Computed values

Q: What does HSE06 give for Ge on the Si site next to vanadium on the Si site in 4H-SiC (4H polytype, charge 0, spin 1/2, on the hexagonal site of Si and the quasi-cubic site of Si, about Cs symmetry, nucleus: V with 4 C at 1.95 to 1.98 Å, part of the defect and with the most spin)?
A: The net spin within the atom's Voronoi cell is 1.016 electrons, the site-projected net spin of s character (PAW sphere) is 0.009 electrons and the integrated d spin density inside the atomic PAW sphere is 0.991 electrons.

Q: What does HSE06 give for Si on the Hf site next to an O interstitial (Si_Hf–O_i) in ferroelectric orthorhombic HfO2 (charge -1, spin 1/2, about C1 symmetry, nucleus: Si with 6 O at 1.75 to 2.00 Å, part of the defect, 1.76 Å from the atom with the most spin) (remark: this charge is never the stable one; the electron may be partly the host's own)?
A: The net spin within the atom's Voronoi cell is -0.002 electrons, the site-projected net spin of s character (PAW sphere) is -0.002 electrons, the p-orbital spin population in the atom's PAW sphere is -0.003 electrons and the integrated d spin density inside the atomic PAW sphere is 0.001 electrons.